{"formula": "ScPtNiSn", "sg": "F-43m, No. 216", "case": "(110) face, 6.8 Å thin film", "xc": "SOGGA", "electronic DOS in a window of about ±0.2 eV centered on the Fermi energy [states/eV per atom]": 0.590}
{"formula": "Pd4NiIn5", "sg": "P4/mmm, No. 123", "case": "(110) face, 9.1 Å thin film", "xc": "HSE06", "electronic DOS in a window of about ±0.2 eV centered on the Fermi energy [states/eV per atom]": 0.304}
{"formula": "TiTa2", "sg": "I4/mmm, No. 139", "case": "(110) face, 9.3 Å thin film", "xc": "vdW-DF-C09", "electronic DOS in a window of about ±0.2 eV centered on the Fermi energy [states/eV per atom]": 1.472}
{"formula": "HfRuPtSi2", "sg": "I-4m2, No. 119", "case": "(100) face, 5.9 Å thin film", "xc": "HISS+SOC", "electronic DOS in a window of about ±0.2 eV centered on the Fermi energy [states/eV per atom]": 0.355}
{"formula": "Ag3O4", "sg": "P21/c, No. 14", "case": "(010) face, 9.2 Å thin film", "xc": "PBEsol", "electronic DOS in a window of about ±0.2 eV centered on the Fermi energy [states/eV per atom]": 0.605}
{"formula": "SrAuZnSi2", "sg": "I-4m2, No. 119", "case": "(100) face, 8.5 Å thin film", "xc": "r2SCAN+SOC", "electronic DOS in a window of about ±0.2 eV centered on the Fermi energy [states/eV per atom]": 0.337}
{"formula": "Nb5Mo3", "sg": "P4/mmm, No. 123", "case": "(110) face, 9.1 Å thin film", "xc": "r2SCAN+D3(BJ)-ATM", "electronic DOS in a window of about ±0.2 eV centered on the Fermi energy [states/eV per atom]": 0.875}
{"formula": "SrNbO3", "sg": "R-3c, No. 167", "case": "(11-20) face, 5.7 Å thin film", "xc": "LDA", "electronic DOS in a window of about ±0.2 eV centered on the Fermi energy [states/eV per atom]": 0.566}
{"formula": "La2Rh2In3", "sg": "C2/m, No. 12", "xc": "r2SCAN+SOC", "electronic DOS in a window of about ±0.2 eV centered on the Fermi energy [states/eV per atom]": 0.621}
{"formula": "SrPtIn4", "sg": "Cmcm, No. 63", "case": "(110) face, 8.8 Å thin film", "xc": "PBEsol", "remark": "doubtful", "electronic DOS in a window of about ±0.2 eV centered on the Fermi energy [states/eV per atom]": 0.540}
{"formula": "Y4CoPd", "sg": "C2/c, No. 15", "case": "(001) face, 10.2 Å thin film", "xc": "HSE06", "electronic DOS in a window of about ±0.2 eV centered on the Fermi energy [states/eV per atom]": 0.766}
{"formula": "IrSnS4", "sg": "C2/m, No. 12", "case": "2D form, 2-layer-thick film", "xc": "HSE12", "electronic DOS in a window of about ±0.2 eV centered on the Fermi energy [states/eV per atom]": 0.366}